r2SCAN run on low-density amorphous InGaZnO4 (5.53 g/cm³), O atom (bonded to 2 In and 1 Zn; 3.99 Å from the defect) at interstitial H (charge +1; as a hydroxyl; nearest metals In at 2.6 Å, In at 2.6 Å, Zn at 2.8 Å, Ga at 3.0 Å and Ga at 3.0 Å) (remark: such values missed their lab check; a learned potential made the glass) finished: ¹⁷O quadrupolar coupling constant C_Q = 3.91 MHz, EFG asymmetry parameter η = 0.78
r2SCAN with semicore states run on amorphous In-Ga mixed oxide with a molar In-to-Ga ratio of 2:1, O atom (bonded to 2 In and 1 Ga at 1.83 to 2.11 Å), sample 1, generated by quenching, no defect introduced (remark: such values missed their lab check; a learned potential made the glass) finished: ¹⁷O quadrupolar coupling constant C_Q = 5.38 MHz